Simulation summary

| compound | space group | case | method | result |
|---|---|---|---|---|
| PdTe2 | P-3m1 | +2% uniaxial strain along [11-20], other dimensions held | r2SCAN | density of states within about 0.2 eV of the Fermi level 0.456 states/eV per atom; mean Fermi velocity 6.393 10⁵ m/s; energy relative to the unstrained cell 3.381 meV/atom; uniaxial stress, positive in tension 2.202 GPa |
| half-Heusler ZrNiGe | F-43m | +3% biaxial strain in the (001) plane | r2SCAN | volume 17 Å³ per atom |